Formula  Case  Method  Largest paramagnetic-state d-shell local moment at long times [μ_B]  Largest instantaneous d-shell magnetic moment [μ_B]
B2 MnPd  silicon incorporated on the palladium sublattice (Si(Pd)), on 1 of 16 sublattice sites  PBEsol+DMFT  3.970  4.048
alpha-TiCr2  indium incorporated on the titanium sublattice (In(Ti)), on 1 of 8 sublattice sites  PBEsol+DMFT  0.132  1.987